Calculated properties

Ge$_{6}$Si$_{3}$C in No. 160 was studied in GFN1-xTB (tight binding), where its density of states within about 0.2 eV of the Fermi level equals 0.106 states/eV per atom. ZrAgSn in No. 139 (same cell size and shape as ZrAgGe) was studied in DFT (PBEsol), where its density of states within about 0.2 eV of the Fermi level equals 0.287 states/eV per atom. Mn$_{2}$CoInN in No. 123 was studied in DFT (LDA), where its density of states within about 0.2 eV of the Fermi level equals 0.980 states/eV per atom, its spin polarisation near the Fermi level equals -4.44 % and its largest spin moment on one atom equals 1.252 μB. Y2BiO2 in I4/mmm (at 5 GPa) was studied in DFT (LDA), where its density of states within about 0.2 eV of the Fermi level equals 0.116 states/eV per atom. Nb$_{5}$W$_{4}$Co in No. 123 ((100) plane strained biaxially by +3%) was studied in GAM (remark: not the ground state; doubtful), where its density of states within about 0.2 eV of the Fermi level equals 0.816 states/eV per atom. LaIr$_{2}$Sn$_{2}$ in No. 139 was studied in rev-vdW-DF2, where its density of states within about 0.2 eV of the Fermi level equals 0.461 states/eV per atom. Mg$_{5}$Zn in No. 38 ((100) plane strained biaxially by +3%, remaining dimensions unchanged) was studied in DFT (LDA), where its density of states within about 0.2 eV of the Fermi level equals 0.362 states/eV per atom. Zn5STe4 in R-3m was studied in MS2 (remark: doubtful), where its density of states within about 0.2 eV of the Fermi level equals 0.343 states/eV per atom.